HSE06 on r2SCAN geometries predicts that an In atom (bonded to 5 O and 1 H; to 5 O without the defect; 1.94 Å from the defect) at an O vacancy holding one H (charge +1; as H on metal; the missing O was bonded to 2 In and 1 Zn; nearest metals In at 2.0 Å, In at 2.1 Å, Zn at 2.2 Å, Zn at 3.1 Å and Ga at 3.2 Å) in low-density amorphous InGaZnO₄ (5.24 g/cm³) (remark: such values missed their lab check, which had only other elements; a learned potential made the glass) has a quadrupole coupling C_Q of ¹¹⁵In of -160 MHz.